First-principles data

Compound & Space group & Case & Functional & Result \\
\hline
SnInPdMg & P3m1, No. 156 & - & SOGGA & volume 22.3 Å³ per atom \\
Sn$_3$HgPb$_2$Se$_6$ & C2/m, No. 12 & uniaxial strain ∥ [010]: -3% & r²SCAN & longest Sn bond length in the first coordination shell 3.482 Å; average transverse strain 0.891 % \\
Cs$_2$KF$_3$ & I4/mmm, No. 139 & - & GGA-PBEsol & volume 30.9 Å³ per atom \\
AlB3As4 & R3m & at 20 GPa & r²SCAN & volume change -12.98 % \\